bilayer of PtSSe (Se-Pt-S from the bottom) on H-MoTe2 with its upper layer shifted 5/12 of the cell's long diagonal from AbA AcB stacking, sites lettered from the bottom, anions upper-case, strained to a shared lattice, AbA BaC at 1/3 by r²SCAN+rVV10 (remark: not checked against measurements) → relative stacking energy (AbA BaC set to zero) 11.85 meV per unit cell, interlayer distance between facing atomic planes 3.425 Å, ΔV (top vacuum − bottom vacuum) -834.7 mV